Computed values

The reaction HfCp(NMe2)3 → Hf(C5H5)(NMe2)2* + NMe2* (HfCp(NMe2)3 = (cyclopentadienyl)tris(dimethylamido)hafnium) at a full inhibitor layer of ethanol (bound by EtOH → C2H5O* + ½ H2; 4.7 per nm²) on bare Cu(111) (1.48 nm² cell, gas at 10 Pa) was studied in transition-state theory on r2SCAN+rVV10 (remark: not checked against measurements; a surface atom is drawn up, over an unknown barrier; an unconfirmed saddle; includes a rearrangement of the surface; the inhibitors move aside, over an unknown barrier; with estimated vibrations), where its base-10 logarithm of the Arrhenius A factor for reaction from the adsorbed precursor state in s⁻¹ at 250 °C equals 9.8 and its base-10 logarithm of the unimolecular rate constant from the adsorbed state in s⁻¹ at 250 °C equals -3.2.
Within transition-state theory on r2SCAN+rVV10, the reaction OH* + aniline → NHPh* + H2O on NH2/OH/NH-terminated amorphous Si2N2O (1.7, 3.4 and 3.4 groups/nm², respectively) (surface cell area 1.18 nm², p = 10 Pa) (remark: this method missed its lab check on sticking probabilities; its edge-sharing tetrahedra may be unusually reactive; one patch of a glass that a learned potential made; the slab has a lower form; with estimated vibrations) is found to have a base-10 logarithm of the Arrhenius A factor for reaction from the adsorbed precursor state in s⁻¹ at 250 °C of 12.1 and a base-10 logarithm of the unimolecular rate constant from the adsorbed state in s⁻¹ at 250 °C of -4.1.
Within transition-state theory on r2SCAN+rVV10, the reaction [C6H17N2Si]* + MoCp2H2 → H* + [C6H17N2Si]MoH(C5H5)2* (MoCp2H2 = bis(cyclopentadienyl)dihydridomolybdenum) at a full inhibitor layer of bis(dimethylamino)dimethylsilane (bound by SiMe2(NMe2)2 → SiC6H17N2* + ½ H2; 2.0 per nm²) on pristine Mo(110) (surface cell area 1.54 nm², p = 10 Pa) (remark: not checked against measurements; a structure isn't fully relaxed; from a constrained structure, not a true saddle; other bonds change too; with estimated vibrations) is found to have a base-10 logarithm of the Arrhenius A factor for reaction from the adsorbed precursor state in s⁻¹ at 250 °C of 11.9 and a base-10 logarithm of the unimolecular rate constant from the adsorbed state in s⁻¹ at 250 °C of -17.6.
Within transition-state theory on r2SCAN+rVV10, the reaction [CHO2]* + Ru(tmm)(CO)3 → [CHO2]Ru(tmm)(CO)2* + CO (Ru(tmm)(CO)3 = tricarbonyl(trimethylenemethane)ruthenium) at a full inhibitor layer of HCOOH (bound by HCOOH + OH* → CHO2* + H2O; 4.1 per nm²) on amorphous SiO2 with 4.1 OH/nm² (surface cell area 1.45 nm², p = 10 Pa) (remark: not checked against measurements; an unconfirmed saddle; one patch of a glass that a learned potential made; the slab has a lower form; with estimated vibrations) is found to have a base-10 logarithm of the Arrhenius A factor for reaction from the adsorbed precursor state in s⁻¹ at 250 °C of 11.9 and a base-10 logarithm of the unimolecular rate constant from the adsorbed state in s⁻¹ at 250 °C of -6.3.
The reaction BuCN → C5H8N* + H* (by C-H scission, with the H going to the surface's N; BuCN = pentanenitrile) on bare TiN(100) slab (surface cell area 1.16 nm², p = 10 Pa) was studied in transition-state theory on r2SCAN+rVV10 (remark: this method missed its lab check on sticking probabilities; with estimated vibrations), where its base-10 logarithm of the Arrhenius A factor for reaction from the adsorbed precursor state in s⁻¹ at 250 °C equals 12.6 and its base-10 logarithm of the unimolecular rate constant from the adsorbed state in s⁻¹ at 250 °C equals 3.1.
The reaction MoOF4 → MoOF3* + F* at a full inhibitor layer of acetylacetone (enol) (bound by Hacac + OH* → C5H7O2* + H2O; 3.6 per nm²), less one molecule per cell, on amorphous Al2O3 with 7.2 OH/nm² (surface cell area 1.11 nm², p = 10 Pa) was studied in transition-state theory on r2SCAN+rVV10 (remark: not checked against measurements; from a constrained structure, not a true saddle; one patch of a glass that a learned potential made; the slab has a lower form; the true top may be higher; with estimated vibrations), where its base-10 logarithm of the Arrhenius A factor for reaction from the adsorbed precursor state in s⁻¹ at 400 °C equals 13.2 and its base-10 logarithm of the unimolecular rate constant from the adsorbed state in s⁻¹ at 400 °C equals 10.8.
The reaction Hf(NMe2)4 → Hf(NMe2)3* + NMe2* (Hf(NMe2)4 = tetrakis(dimethylamido)hafnium) at a full inhibitor layer of butanethiol (bound by BuSH + OH* → C4H9S* + H2O; 4.1 per nm²), less one molecule per cell, on amorphous MoO3 slab with a surface OH density of 4.1 per nm², modeling the native oxide on molybdenum (surface cell area 1.46 nm², p = 10 Pa) was studied in transition-state theory on r2SCAN+rVV10 (remark: not checked against measurements; from a constrained structure, not a true saddle; one patch of a glass that a learned potential made; with estimated vibrations), where its base-10 logarithm of the Arrhenius A factor for reaction from the adsorbed precursor state in s⁻¹ at 250 °C equals 9.9 and its base-10 logarithm of the unimolecular rate constant from the adsorbed state in s⁻¹ at 250 °C equals 7.3.
The reaction HfCl4 → HfCl3* + Cl* at a full inhibitor layer of butylphosphonic acid (bound by BuPO3H2 + OH* → PC4H10O3* + H2O; 5.6 per nm²) on Cu2O(100) model of the Cu native oxide, with 5.6 bridging OH sites per nm² (surface cell area 1.43 nm², p = 10 Pa) was studied in transition-state theory on r2SCAN+rVV10 (remark: not checked against measurements; a surface atom is drawn up, over an unknown barrier; from a constrained structure, not a true saddle; with estimated vibrations), where its base-10 logarithm of the Arrhenius A factor for reaction from the adsorbed precursor state in s⁻¹ at 250 °C equals 12.5 and its base-10 logarithm of the unimolecular rate constant from the adsorbed state in s⁻¹ at 250 °C equals -44.2.